Formula  Symmetry  System  Functional  Remark  Result
AuBa2O2Br  R-3m  Te replacing Br (Te_Br), 1 of 4 replaced  r2SCAN+D3(BJ)-ATM  -  substitution energy E_sub 3.34 eV
1T-palladium ditelluride  -  Cl replacing Te (Cl_Te), 1 of 36 replaced  DFT (r2SCAN)  doubtful: the k-mesh, or the interpolation on it, may be too coarse  lattice parameter a 4.068 Å; unit-cell edge length c 5.221 Å
AgNaTeI6  R3  -  rVV10  -  K_0 18 GPa
BiNi2LaAs  P4/nmm  -  DFT (PBEsol)  without LO-TO splitting  ω_max(Γ) 246 1/cm
AuPd2Ca3  Cmmm  -  PET-OMat-S (machine-learned potential)  -  volume 22.9 Å^3/atom
CdV2Br6  C2/m  2D form, thickness of 2 layers  HSE12  not the ground state  ionisation energy 6.96 eV
BeCd3O4  Pmn21  Bi substituting for Cd (site 2 of 2), 1 in 12  r2SCAN+D3(BJ)-ATM  -  calculated maximum gap around the Fermi energy 1.216 eV; calculated energy gap between occupied and unoccupied states 0.000 eV
zinc metastannate  R32  neutral Cu interstitial (Cu_i), 40-atom supercell, referenced to the pure elements  hybrid DFT (HSE06)  doubtful: it includes the strain energy of another functional's geometry  ΔE_f 3.46 eV
(11-20) Ga5N2PAs2 surface  R3m  t_film = 5.5 Å  DFT (PBEsol)  doubtful: the cell's symmetry or starting geometry may have kept it from a lower structure  EA 4.56 eV
RhZrAs  F-43m  neutral native Rh interstitial (Rh_i), supercell of 24 atoms  mBJ  -  net spin magnetic moment per cell 1 μB; largest on-site spin moment 0.530 μB
In6P5As  Pmm2  Al substituting for In (site 4 of 4), 1 in 12  DFT (r2SCAN)  -  lattice parameter a 4.177 Å; lattice parameter b 12.52 Å; unit-cell edge length c 5.897 Å; ⟨d⟩ from the doped site to its 4 NNs 2.431 Å; change in cell volume per atom -1.877 %
W3NbSe5Te3  P3m1  neutral native W interstitial (W_i), 36-atom supercell, referenced to the pure elements  r2SCAN+rVV10  -  ΔE_f 3.35 eV
Al4Au3MgCa2  C222  In replacing Al (In_Al) (site 1 of 3), 1 of 12 replaced  DFT (PBEsol)  doubtful: it relaxed to a cell whose proportions differ from the given one's by over 8%  substitution energy E_sub 0.50 eV
Bi4Au3La3  I-43d  Cd replacing Au (Cd_Au), 1 of 12 replaced  hybrid DFT (HSE06)  -  calculated maximum gap around the Fermi energy 0.660 eV; calculated energy gap between occupied and unoccupied states 0.000 eV
(110) PtRu surface  P4/nmm  t_film = 7.6 Å  DFT (r2SCAN)  -  surface energy per unit area 2.71 J/m^2
TlNbOF4  C2  (100) surface, 9.3 Å film  DFT (PBEsol)  -  ionisation energy 8.02 eV